Calculated properties

## gaseous Si(nBu)Cl2, name: butyldichlorosilicon
PBE0-D3(BJ)//ωB97X-D3(BJ) results
remark: not checked against measurements
vertical ionization energy: 8.13 eV
adiabatic ionization energy: 6.76 eV
vertical electron affinity: 1.17 eV
anion vertical detachment energy: 2.80 eV

## gaseous AlH(NMe2), name: (dimethylamido)hydridoaluminium
B2GP-PLYP-D3(BJ)//ωB97X-D3(BJ) results
remark: not checked against measurements
vertical ionization energy: 7.51 eV
adiabatic ionization energy: 6.61 eV
vertical electron affinity: 0.57 eV
adiabatic electron affinity: 0.94 eV
anion vertical detachment energy: 1.22 eV

## gaseous MoEtCl4, name: tetrachloro(ethyl)molybdenum
PBE0-D3(BJ)//ωB97X-D3(BJ) results
remark: not checked against measurements
vertical ionization energy: 8.68 eV
adiabatic ionization energy (the cation is rearranged): 7.75 eV
vertical electron affinity: 3.11 eV
adiabatic electron affinity: 3.55 eV
anion vertical detachment energy: 3.72 eV

## gaseous CaMe, name: methylcalcium
ωB97M-V//ωB97X-D3(BJ) results
remark: not checked against measurements
vertical ionization energy: 5.40 eV
adiabatic ionization energy: 5.38 eV
vertical electron affinity: 0.84 eV
adiabatic electron affinity: 0.89 eV
anion vertical detachment energy: 0.87 eV

## gaseous SiH3(NEtMe), name: (ethylmethylamino)silane
B2GP-PLYP-D3(BJ)//ωB97X-D3(BJ) results
remark: not checked against measurements
vertical ionization energy: 8.39 eV
adiabatic ionization energy: 7.93 eV

## gaseous SiCl2(OH2), name: aquadichlorosilicon
PBE0-D3(BJ)//ωB97X-D3(BJ) results
remark: not checked against measurements
vertical ionization energy: 9.06 eV
adiabatic ionization energy: 8.05 eV
adiabatic electron affinity (the anion is in loosely held pieces): 1.23 eV
anion vertical detachment energy (the anion is in loosely held pieces): 1.96 eV

## gaseous MgMe(OH), name: hydroxo(methyl)magnesium
CCSD(T)//ωB97X-D3(BJ) results
remark: not checked against measurements
vertical ionization energy: 9.74 eV
adiabatic ionization energy: 8.96 eV
adiabatic electron affinity: 0.15 eV
anion vertical detachment energy: 0.61 eV

## gaseous InCpMe2, name: (cyclopentadienyl)dimethylindium
r2SCAN-D4//ωB97X-D3(BJ) results
remark: not checked against measurements
vertical ionization energy: 7.78 eV
adiabatic ionization energy: 7.33 eV
adiabatic electron affinity (the anion is rearranged): 0.65 eV
anion vertical detachment energy (the anion is rearranged): 1.50 eV